MgWAg2 (space group #129) by DFT (r2SCAN) -> energy of formation -0.1 eV per atom
Na2FeI4 (space group Amm2) by r²SCAN+U+rVV10 -> theoretical band gap 2.1 eV
Cs2Au4Sn (space group #216) by DFT (r2SCAN) -> energy of formation -0.4 eV per atom
Cr2CuAs2 (space group #63) by r²SCAN+rVV10 -> density 6.87 g/cm³, energy above competing phases 57 meV/atom, cohesive energy 3.82 eV/atom, states at Fermi level 0.26 per eV per atom
BaSn2O5 (space group C2/m) by DFT (r2SCAN) -> volume 15 Å³ per atom
K4LiSn2N3 (space group P1) by DFT (r2SCAN) -> largest atomic moment 0.30 μB, magnetisation 0.00 T, lead of parallel spins over the best other order -32 meV per magnetic atom
Zr3O (space group Pnna) by DFT (r2SCAN) -> density 6.65 g/cm³, cohesive energy 6.47 eV/atom, states at Fermi level 0.489 per eV per atom
FeVO3 (space group #148), start: HSE06 by G0W0@HSE06 -> band gap by G0W0 from HSE06 1.64 eV, least direct gap within one spin by G0W0 from HSE06 1.81 eV, splitting of the conduction edge between the spins by G0W0 from HSE06 1.92 eV, splitting of the valence edge between the spins by G0W0 from HSE06 2.01 eV
Ca2LuY2Co5C5 (space group #131) by DFT (r2SCAN) -> energy above competing phases 88 meV/atom, states at Fermi level 0.46 per eV per atom
lanthanum(III) telluride (space group #62), no spin by r²SCAN+rVV10 -> volume 34 Å³ per atom
Ni2Pd3Au (space group #38) by DFT (r2SCAN) (remark: the magnetic order is undecided) -> net moment 0.4 μB per atom
Ti9In3O2 (space group #12) by DFT (r2SCAN) -> density 6.12 g/cm³, energy above competing phases 38 meV/atom, cohesive energy 4.90 eV/atom, states at Fermi level 0.45 per eV per atom
SbBSeS3 (space group #1) by r²SCAN+rVV10 -> net moment 0.0 μB per atom
LaGaWO6 (space group P-31c) by DFT (r2SCAN) -> volume 13 Å³ per atom
InAlSi2S6 (space group #146) by the RPA on formation and cohesion (on r²SCAN's orbitals) (remark: from fcc In) -> formation energy by the RPA -0.84 eV per atom
TaMnB2 (space group Pnma) by DFT (r2SCAN) -> largest atomic moment 1.55 μB, magnetisation 0.00 T, size of the spin polarisation at Fermi level 0.00 %, lead of parallel spins over the best other order -47 meV per magnetic atom